At the DFT (LDA) level, AuPt [R-3m] (in the PtPd lattice) shows an electronic DOS in a window of about ±0.2 eV centered on the Fermi energy of 0.564 states/eV per atom and an avg. Fermi velocity vF of 6.773 10⁵ m/s.